DFT results

According to PBEsol on HSE06 geometries, the complex formed by antisite silicon on the carbon sublattice and substitutional vanadium on the silicon site in 4H-silicon carbide (4H polytype, charge -1, spin 1, on the quasi-cubic site of C and the quasi-cubic site of Si, about C3v symmetry, nucleus: Si with 3 C at 1.88 to 1.89 Å and 1 Si at 2.17 Å, 3.78 Å from the atom with the most spin, mean of 3 alike) has a net spin on the atom (in its Voronoi cell) of 0.012 electrons. According to PBEsol on HSE06 geometries, the complex formed by substitutional sulfur on the oxygen site and an interstitial hydrogen atom in monoclinic hafnia (charge 0, spin 1/2, on the O site with 3 Hf at a mean 2.08 Å, about C1 symmetry, nucleus: Hf with 1 H at 1.98 Å, 6 O at 2.05 to 2.39 Å and 1 S at 2.39 Å, 1.98 Å from the atom with the most spin) (remark: this charge is never the stable one) has a net spin on the atom (in its Voronoi cell) of 0.110 electrons.